Simulation summary

r²SCAN+SOC predicts that Sb incorporated on the As sublattice in GaAlNAs in P2221 (1 out of 8) has a substitutional energy of 1.7 eV.

r²SCAN+D3(BJ) gives a neutral As-on-Ga antisite (site 2 of 3) in In4Ga3As7 in P1 (supercell of 28 atoms) a calculated energy separation between the highest filled and lowest empty states of 0.000 eV.

HSE06 hybrid DFT predicts that a neutral Sr-site vacancy (site 2 of 3) in Sr3CaAg4 in P4/mmm (relative to the pure elements, supercell of 32 atoms) (remark: doubtful: it includes the strain energy of another functional's geometry) has an E_form of 1.3 eV.

DD-RSH-CAM predicts that CaHF in Pmc21 has a calculated electronic band gap of 7.3 eV.

r2SCAN meta-GGA predicts that a neutral P-site vacancy (site 2 of 2) in InGa4P3As2 in I-4m2 (supercell of 30 atoms) has an average outward displacement of the defect's nearest neighbors of -0.083 Å and a maximum change in position of a host atom of 0.467 Å.

HSE06 hybrid DFT predicts that a neutral F-site vacancy in Cs2CdNiF6 in Fm-3m (supercell of 30 atoms) (remark: not the ground state) has a calculated max. energy gap near EF of 2.586 eV, a calculated energy separation between the highest filled and lowest empty states of 0.645 eV, a total spin moment per cell of 5 μB and a highest spin magnetic moment among all atomic sites of 1.805 μB.

HSE06 hybrid DFT predicts that GeBiSbTe4 in Pm has a calculated Eg (direct) of 0.498 eV. Experiment gives GeBiSbTe4 (trigonal, R-3m) a band gap of 0.2 eV.

PET-OMat-S (machine-learned potential) gives RuNi4 in Immm a formation energy per atom of 0.1 eV atom⁻¹.

DFT (PBEsol) gives HfAuAl (11-20) in P63/mmc (6.7 Å thick film) a surface energy γ of 1.8 J/m².

r2SCAN meta-GGA gives Ta incorporated on the Ti sublattice in TiIrZn2 in F-43m (1 out of 8) a density of states N(E) averaged over approximately EF ± 0.4 eV of 0.596 states/eV per atom.

AM05 gives Nb incorporated on the Mo sublattice (site 1 of 3) in WMo7 in R-3m (1 out of 28) a density of states N(E) averaged over approximately EF ± 0.4 eV of 0.631 states/eV per atom.

r2SCAN meta-GGA gives Y5In3 in C2 a cell length a of 13.65 Å, a lattice constant b of 12.24 Å and a lattice parameter c of 12.14 Å.

HSE06 hybrid DFT gives Sr incorporated on the Y sublattice in YCuSe2 in P21/c (1 out of 8) (remark: doubtful: it includes the strain energy of another functional's geometry) a substitutional energy of 1.7 eV.

DFT (PBEsol) predicts that substitutional Sn in hcp cobalt metal in P63/mmc (1 out of 36) (remark: doubtful) has a total spin moment per cell of 53.99 μB.

r2SCAN meta-GGA predicts that Au3Ag2Sn3 in P63/mcm has a mean atomic volume of 22 Å³/atom.

SOGGA predicts that Sc4SeS3 in Cmmm has a density of states N(E) averaged over approximately EF ± 0.4 eV of 0.495 states/eV per atom.